Simulation summary

Crystal	Space group	Functional	Remark	Effective mass of electrons [m0]
CSe2	P42/mnm	rVV10	doubtful	0.82
Ga₄CaO₇	C2/c	GLLB-SC	-	0.42
ScIn3C3	P63/mmc	SCAN+rVV10	-	0.10
GaTlSSe	P3m1	AK13	-	0.20